one sulfur atom on free-standing monolayer hexagonal BN with a Stone–Wales defect, the relaxed defect's two sides differ, and one is called the upper, at the transition state for passing through / r²SCAN+rVV10 (remark: bonds of the sheet break open; new bonds form within the sheet; leaves out a step that changes one of the sheet's bonds; the atom heals the defect) / harmonic wavenumber of the guest with the sheet held still (highest mode): 659 cm-1 / harmonic wavenumber of the guest with the sheet held still (2nd highest mode): 638 cm-1 / harmonic wavenumber of the guest with the sheet held still (3rd highest mode, negative if imaginary): -171 cm-1